At the rev-vdW-DF2//r2SCAN+rVV10 level, the reaction O-H* + MoO2(acac)2 → O-MoO2(acac)* + Hacac (MoO2(acac)2 = bis(acetylacetonato)dioxomolybdenum) on amorphous TiO2 with 4.1 OH per nm² (1.46 nm² cell) (remark: r2SCAN+rVV10 missed its lab check on barriers; a lower path may exist; one patch of a glass that a learned potential made; the saddle may be that of another motion) shows an ETS − E(separated reactants) of -0.69 eV.
At the r2SCAN+rVV10 level, the reaction O-H* + HfI4 → O-HfI3* + HI at a full inhibitor layer of trimethoxy(propyl)silane (bound by Si(nPr)(OMe)3 + H* → SiC5H13O2* + CH4O; 2.8 per nm²) on amorphous SiO₂ surface with an OH density of 4.1 nm⁻² (1.45 nm² surface unit cell) (remark: not checked against measurements; one patch of a glass that a learned potential made; the slab has a lower form) shows an ETS − E(separated reactants) of 1.33 eV, a surface reaction barrier starting from the adsorbed state of 1.84 eV, a shift of the transition-state energy by the inhibitor, inhibited less uninhibited surface, each at its best site of 2.14 eV, a reaction energy from the separated reactants to the adsorbed products of 1.32 eV and an overall energy change of reaction from isolated reactants to isolated products of 0.76 eV.
At the rev-vdW-DF2//r2SCAN+rVV10 level, the reaction MoF6 → MoF5* + F* at a full inhibitor layer of butylphosphonic acid (bound by BuPO3H2 → PC4H10O3* + ½ H2; 5.6 per nm²) on clean TiN(100) surface (1.78 nm² surface unit cell) (remark: not checked against measurements; from a constrained structure, not a true saddle; its electronic state is in doubt) shows an ETS − E(separated reactants) of 5.82 eV and a shift of the transition-state energy by the inhibitor, inhibited less uninhibited surface, each at its best site of 9.44 eV.
According to optB88-vdW//r2SCAN+rVV10, the reaction [C5H7O2]* + MoO2Cl2 → Cl* + [C5H7O2]MoO2Cl* at a full inhibitor layer of acetylacetone (enol) (bound by Hacac → C5H7O2* + ½ H2; 3.3 per nm²) on bare Mo(110) surface (1.54 nm² surface unit cell) (remark: not checked against measurements; an unconfirmed saddle) has an ETS − E(separated reactants) of 0.70 eV.
At the ωB97M-V//r2SCAN+rVV10 level, the reaction N-H* + SiHCl3 → N-SiHCl2* + HCl on amorphous Si2N2O with 1.7 NH2, 3.4 OH and 3.4 NH per nm² (1.18 nm² cell) (remark: r2SCAN+rVV10 missed its lab check on barriers; its edge-sharing tetrahedra may be unusually reactive; one patch of a glass that a learned potential made; the slab has a lower form) shows an ETS − E(separated reactants) of -0.07 eV.
According to HSE06-D3(BJ)//r2SCAN+rVV10, the reaction O-H* + Hf(NEtMe)4 → O-Hf(NEtMe)3* + HNEtMe (Hf(NEtMe)4 = tetrakis(ethylmethylamido)hafnium) at a full inhibitor layer of butylphosphonic acid (bound by BuPO3H2 + OH* → PC4H10O3* + H2O; 3.3 per nm²), less one molecule per cell, on amorphous HfO2 with 6.7 OH per nm² (1.19 nm² cell) (remark: not checked against measurements; one patch of a glass that a learned potential made) has an ETS − E(separated reactants) of -1.06 eV, a surface reaction barrier starting from the adsorbed state of 0.36 eV, a shift of the transition-state energy by the inhibitor, inhibited less uninhibited surface, each at its best site of 1.13 eV, a reaction energy from the separated reactants to the adsorbed products of -1.21 eV and an overall energy change of reaction from isolated reactants to isolated products of -1.65 eV.
At the optB88-vdW//r2SCAN+rVV10 level, the reaction [C2H4S2]H* + Ru(EtCp)2 → [C2H4S2]Ru(EtCp)* + EtCpH (Ru(EtCp)2 = bis(ethylcyclopentadienyl)ruthenium) at a full inhibitor layer of 1,2-ethanedithiol (bound by ethanedithiol → C2H5S2* + ½ H2; 3.2 per nm²) on bare Ru(0001) surface (1.57 nm² surface unit cell) (remark: not checked against measurements) shows an ETS − E(separated reactants) of 0.99 eV, a surface reaction barrier starting from the adsorbed state of 1.88 eV and a reaction energy from the separated reactants to the adsorbed products of 0.06 eV.
According to PBE0-D3(BJ) on r2SCAN+rVV10 geometries, the reaction Si-CH3 + HF → Si-F + CH4 of one molecule with one Si-CH3 bond in a-SiCN:H with 39 at.% H (modeled as Si₃₆N₂₂C₂₈H₅₄) (scission of one 1.85 Å bond chosen for its low-energy product, with 2 N and 2 C around the attacked silicon and 3 H and 1 Si around the leaving carbon, whose other bonds lie 108°, 110° and 114° from it) (remark: barely checked against measurements; the glass is a bond-switching model; probably about 0.2 eV too low, to judge by coupled cluster on molecules; the highest of 2 saddles) has a saddle-point energy (isolated molecule + pristine glass taken as zero) of 1.85 eV and a barrier to reaction from the molecule's energetically most favourable state beside the bond of 1.89 eV.
According to rev-vdW-DF2 on r2SCAN+rVV10 geometries, the reaction P-O + NH3 → P-NH2 + H-O of one molecule with one P-O bond in PSG with a 1:8 P:Si atomic ratio (modeled as Si₃₂P₄O₇₄) (averaged over 3 representative bonds) (remark: barely checked against measurements; the glass is a bond-switching model; probably about 0.2 eV too low, to judge by coupled cluster on molecules; at some sites a higher saddle may lie on the way; at some sites the H passes by way of another atom) has a saddle-point energy (isolated molecule + pristine glass taken as zero) of 1.41 eV.
According to r2SCAN+rVV10, the reaction [C5H7O2]* + RuO4 → [C5H7O2]O2RuO2* at a full inhibitor layer of acetylacetone (enol) (bound by Hacac + NH2* → C5H7O2* + NH3; 3.4 per nm²) on amorphous Si₃N₄ with surface densities of 4.3 NH₂ and 4.3 NH per nm² (1.16 nm² surface unit cell) (remark: not checked against measurements; its edge-sharing tetrahedra may be unusually reactive; one patch of a glass that a learned potential made; the slab has a lower form) has an ETS − E(separated reactants) of -0.31 eV, a surface reaction barrier starting from the adsorbed state of 0.18 eV and a reaction energy from the separated reactants to the adsorbed products of -1.84 eV.
At the r2SCAN+rVV10 level, the reaction MoCl5 → MoCl4* + Cl* at a full inhibitor layer of 1-octanethiol (bound by OctSH + OH* → C8H17S* + H2O; 4.5 per nm²), less one molecule per cell, on amorphous Al₂O₃ surface with an OH density of 7.2 nm⁻² (1.11 nm² surface unit cell) (remark: not checked against measurements; from a constrained structure, not a true saddle; one patch of a glass that a learned potential made; the slab has a lower form) shows an ETS − E(separated reactants) of -0.06 eV, a surface reaction barrier starting from the adsorbed state of 1.33 eV and a shift of the transition-state energy by the inhibitor, inhibited less uninhibited surface, each at its best site of 1.70 eV.
At the rev-vdW-DF2 on r2SCAN+rVV10 geometries level, the reaction P=O + HF → P(F)-OH of one molecule with one P=O bond in BPSG dielectric containing three boron and two phosphorus atoms per 14 silicon atoms (represented by Si₂₈B₆P₄O₇₅) (at one 1.46 Å bond picked for a low transition state and for a low product, with the attacked P bonded to 4 O, and the double bond's O to 1 P) (remark: barely checked against measurements; the glass is a bond-switching model; other bonds change too; probably about 0.2 eV too low, to judge by coupled cluster on molecules; the highest of 2 saddles) shows a saddle-point energy (isolated molecule + pristine glass taken as zero) of 0.14 eV and a barrier to reaction from the molecule's energetically most favourable state beside the bond of 0.47 eV.
At the rev-vdW-DF2 on r2SCAN+rVV10 geometries level, the reaction Y-O + H2O → Y-OH + H-O of one molecule with one Y-O bond in Y₂Si₂O₇ in non-crystalline form (at one 2.26 Å bond picked for a low product, with the attacked Y bonded to 8 O, and the leaving O to 1 Si and 2 Y at angles of 98° and 141° to the bond) (remark: barely checked against measurements; a learned potential made the glass; other bonds change too; probably about 0.2 eV too low, to judge by coupled cluster on molecules; the search is unsure in glasses with a metal; the attacked bond doesn't fully break; a higher saddle may lie on the way) shows a saddle-point energy (isolated molecule + pristine glass taken as zero) of -0.75 eV and a barrier to reaction from the molecule's energetically most favourable state beside the bond of 0.77 eV.
According to rev-vdW-DF2 on r2SCAN+rVV10 geometries, the reaction Si-O + NH3 → Si-NH2 + H-O of one molecule with one Si-O bond in organosilicate glass (SiCOH) with 25% of its bridges as Si-CH₂-Si (Si₃₂C₁₆O₄₈H₃₂ model) (one representative site, d(Si–O) = 1.62 Å, ∠Si–O–Si = 136°, attacked Si bound to 4 O, leaving O to 2 Si) (remark: barely checked against measurements; the glass is a bond-switching model; probably about 0.2 eV too low, to judge by coupled cluster on molecules) has a saddle-point energy (isolated molecule + pristine glass taken as zero) of 1.94 eV and a barrier to reaction from the molecule's energetically most favourable state beside the bond of 2.00 eV.
At the rev-vdW-DF2//r2SCAN+rVV10 level, the reaction [C4H9S]* + Ru(dmbd)(CO)3 → [C4H9S]Ru(dmbd)(CO)2* + CO (Ru(dmbd)(CO)3 = tricarbonyl(2,3-dimethylbutadiene)ruthenium) at a full inhibitor layer of butanethiol (bound by BuSH → C4H9S* + ½ H2; 6.1 per nm²), less one molecule per cell, on bare Cu(111) surface (1.48 nm² surface unit cell) (remark: not checked against measurements; a higher saddle may lie on the way; a spectator ligand has slipped on or left its metal) shows an ETS − E(separated reactants) of 3.10 eV and a surface reaction barrier starting from the adsorbed state of 3.62 eV.
According to r2SCAN+rVV10, the reaction O-H* + MoO2Cl2 → O-MoO2Cl* + HCl at a full inhibitor layer of (dimethylamino)trimethylsilane (bound by SiMe3(NMe2) + H* → SiC3H9* + C2H7N; 3.0 per nm²) on hydroxylated monoclinic ZrO2(-111), with 4.5 bridging OH per nm² (1.33 nm² cell) (remark: not checked against measurements; from a constrained structure, not a true saddle; the top may be a constrained point on the way into the layer) has an ETS − E(separated reactants) of 0.83 eV and a shift of the transition-state energy by the inhibitor, inhibited less uninhibited surface, each at its best site of 3.00 eV.
According to r2SCAN+rVV10, the reaction HfCp2Me2 → Hf(C5H5)2Me* + Me* (HfCp2Me2 = bis(cyclopentadienyl)dimethylhafnium) at a full inhibitor layer of trimethoxy(propyl)silane (bound by Si(nPr)(OMe)3 → SiC5H13O2* + CH2O* + ½ H2; 2.0 per nm²) on bare W(110) (1.48 nm² cell) (remark: not checked against measurements; an unconfirmed saddle; the inhibitors move aside, over an unknown barrier) has an ETS − E(separated reactants) of 1.02 eV, a surface reaction barrier starting from the adsorbed state of 1.83 eV and a shift of the transition-state energy by the inhibitor, inhibited less uninhibited surface, each at its best site of 3.43 eV.
At the rev-vdW-DF2 on r2SCAN+rVV10 geometries level, the reaction Si-N + HF → Si-F + H-N of one molecule with one Si-N bond in a-SiCN:H with 21 at.% H (modeled as Si₄₆N₃₂C₂₆H₂₈) (averaged over 2 representative bonds) (remark: barely checked against measurements; the glass is a bond-switching model; this glass's gap and easiest reactions may be those of defects; probably about 0.2 eV too low, to judge by coupled cluster on molecules; many such bonds gave no path; at some sites the attacked bond doesn't fully break; at some sites a higher saddle may lie on the way) shows a saddle-point energy (isolated molecule + pristine glass taken as zero) of 0.94 eV and a barrier to reaction from the molecule's energetically most favourable state beside the bond of 1.43 eV.
At the r2SCAN+rVV10 level, the reaction Ru(tmm)(CO)3 → Ru(tmm)(CO)2* + CO* (Ru(tmm)(CO)3 = tricarbonyl(trimethylenemethane)ruthenium) at a full inhibitor layer of acetic acid (bound by AcOH → C2H3O2* + ½ H2; 6.8 per nm²), less one molecule per cell, on bare Co(0001) (1.47 nm² cell) (remark: not checked against measurements; from a constrained structure, not a true saddle; the inhibitors move aside, over an unknown barrier; the top may be a constrained point on the way into the layer) shows an ETS − E(separated reactants) of 1.46 eV and a shift of the transition-state energy by the inhibitor, inhibited less uninhibited surface, each at its best site of 4.14 eV.
At the r2SCAN+rVV10 level, the reaction Si-N + H2 → Si-H + H-N of one molecule with one Si-N bond in Si₄₄N₆₂H₂₆ model of a-SiN:H with 20% hydrogen content (bond selected as typical, Si–N distance 1.71 Å, first shell of 4 N for the attacked Si and 3 Si for the leaving N, Si–N–Si angles involving the bond 117°, 126°) (remark: barely checked against measurements; the glass is a bond-switching model; probably about 0.2 eV too low, to judge by coupled cluster on molecules; the attacked bond doesn't fully break) shows a saddle-point energy (isolated molecule + pristine glass taken as zero) of 2.62 eV and a barrier to reaction from the molecule's energetically most favourable state beside the bond of 2.53 eV.
According to rev-vdW-DF2 on r2SCAN+rVV10 geometries, the reaction Si-O + HF → Si-F + H-O of one molecule with one Si-O bond in Al₂SiO₅ in non-crystalline form (averaged over 2 representative bonds) (remark: barely checked against measurements; a learned potential made the glass; probably about 0.2 eV too low, to judge by coupled cluster on molecules; the search is unsure in glasses with a metal; the molecule may have easier ways to react; at some sites it includes a lasting rearrangement of the glass) has a saddle-point energy (isolated molecule + pristine glass taken as zero) of 0.98 eV.
At the r2SCAN+rVV10 level, the reaction Si-CH3 + NH3 → Si-NH2 + CH4 of one molecule with one Si-CH3 bond in porous organosilicate glass (SiCOH) with a CH3:Si ratio of 2:3 (Si₂₇C₁₈O₄₅H₅₄ model) (minimum encountered when sampling such bonds) (remark: barely checked against measurements; the glass is a bond-switching model; probably about 0.2 eV too low, to judge by coupled cluster on molecules) shows a saddle-point energy (isolated molecule + pristine glass taken as zero) of 1.93 eV.